- SrRuSb2 (space group P4/nmm), (100) surface, 4.4 Å film: r2SCAN+D3(BJ)-ATM ionization energy 4.20 eV
- ordered In0.8Ga0.2As0.8Sb0.2 (010) (space group Cm), 6.5 Å thick layer: r2SCAN+D3(BJ)-ATM ionization energy 5.05 eV